Task: estimate the PBEsol on HSE06 geometries result for the F–F complex (F_{O}–F_{O}) in theta-aluminum(III) oxide (charge -1, spin 1/2, on the O site with 3 Al at a mean 1.83 Å and the O site with 3 Al at a mean 1.79 Å, about C1 symmetry, nucleus: Al with 3 O at 1.79 to 1.85 Å and 1 Al at 2.46 Å, 2.46 Å from the atom with the most spin).
Answer: aluminum-27 nuclear quadrupole coupling eQV_zz/h 12.4 MHz and ∫(ρ↑ − ρ↓) dV over the atom's Voronoi cell 0.162 electrons

Q: What does DD-PBE0 on HSE06 geometries give for B on Al's site next to O on N's site in wurtzite AlN (P63mc) (charge 0, spin 1/2, about Cs symmetry, nucleus: Al with 4 N at 1.88 to 1.94 Å, 3.25 Å from the atom with the most spin)?
A: The aluminum-27 nuclear quadrupole coupling eQV_zz/h is -2.38 MHz and the ∫(ρ↑ − ρ↓) dV over the atom's Voronoi cell is 0.021 electrons.